Simulation summary

## CsTlPuSe$_{3}$ (P2$_{1}$/m, #11)
r2SCAN+rVV10 results
net magnetic moment μ: 0.00 μ_B/atom

## Ac$_{2}$FeNpO$_{8}$ (P-1, #2)
r2SCAN+U results
net magnetic moment μ: 0.25 μ_B/atom

## CrPt$_{8}$Ga$_{2}$ (C2/m, #12)
r2SCAN results
net magnetic moment μ: 0.00 μ_B/atom

## Fe(SeO$_{4}$)F (C2/c, #15)
r2SCAN+U results
net magnetic moment μ: 0.00 μ_B/atom